Calculated properties

ZnMgSiGeO6 (R3, No. 146), +1% uniaxial strain along [0001] by RPBE → mean electron mass 0.32 electron masses
cubic TlI (Pm-3m, No. 221) by DFT-PBEsol → mean electron mass 0.27 electron masses
ordered Hf0.25Zr0.75S2 (Amm2, No. 38) by DFT (r2SCAN) → mean electron mass 0.24 electron masses
NbTaLi2O6 (R3, No. 146) by DFT (LDA) → mean electron mass 1.20 electron masses
polar orthorhombic ZrO2 by rev-vdW-DF2 (remark: doubtful) → mean electron mass 2.05 electron masses
Ge4SSe3 (Pm), -1% biaxial strain in the (001) plane by DFT (LDA) → mean electron mass 0.22 electron masses
TiZrPb2O6 (P4/mmm, No. 123) by DFT-PBE (remark: doubtful) → mean electron mass 0.77 electron masses
Ga6ScAlN8 (C2/m, No. 12) by DFT (r2SCAN) → mean electron mass 0.23 electron masses
cubic CsI by PBEsol+D3(BJ) → mean electron mass 0.46 electron masses [experiment: electron mass 0.96 m_e (CsCl type, polaron mass)]
MgO (Fm-3m, No. 225), -3% uniaxial strain along [111] by DFT-PBE → mean electron mass 0.35 electron masses
MgHfO3 (I4/mcm) by DFT (r2SCAN) → mean electron mass 0.35 electron masses
ReWNbS6, 2D form, +2.4% biaxial strain in its plane by DFT (r2SCAN) (remark: doubtful) → mean electron mass 1.13 electron masses
α-Si3N4 by DFT (r2SCAN) → mean electron mass 0.69 electron masses [experiment: Si3N4 (amorphous): electron mass 0.5 m_e (film, approximate value)]
HfY2GeO7 (Cm, No. 8) by r2SCAN+rVV10 → mean electron mass 0.60 electron masses
SnGeSiO6 (P2, No. 3) by DFT-PBE → mean electron mass 0.49 electron masses
Sn3S2Se4 (P3m1, No. 156), +1.5% uniaxial strain along [1-100] by r2SCAN+D3(BJ) → mean electron mass 0.37 electron masses